DFT results

Formula, Case, Method, Remark, Result
"m-HfO2 (-111) slab in vacuum (P21/c, 3 cation layers)", "pristine surfaces, 2D lattice optimized, areas of the initial as-cut cell", r2SCAN+rVV10, the same calculation in HSE06 missed its lab check; the k-mesh can miss a band edge, "IP (bulk VBM, average of both sides) 7.27 eV"
a free-standing (101) film of 8 cation layers cut from polar orthorhombic (Pca21) ZrO2, "polar axis c, with 2 × (OH⁻ added on the positive face and H⁺ added on the negative face) per 37 Å² cell", one-shot HSE06 on r2SCAN+rVV10 orbitals and geometries, not checked against measurements; it may have no barrier to the lower form; sensitive to the arrangement of H; only metastable; the k-mesh can miss a band edge, ionisation energy of the positively polarised face 6.40 eV; E_vac − E_VBM at the negative polar surface 6.15 eV; P+ surface electron affinity 1.40 eV; electron affinity of the negative polar surface 1.16 eV; theoretical electronic band gap (counting any surface states) 4.99 eV
"m-Hf0.5Zr0.5O2 (011) slab in vacuum (P21/c, 10 cation layers)", "Hf and Zr alternating from plane to plane, clean and uncapped", r2SCAN+rVV10, not checked against measurements; the k-mesh can miss a band edge, mean ionization potential (IP) of the top and bottom surfaces 6.28 eV; electron affinity averaged over both surfaces 2.09 eV; theoretical electronic band gap (counting any surface states) 4.20 eV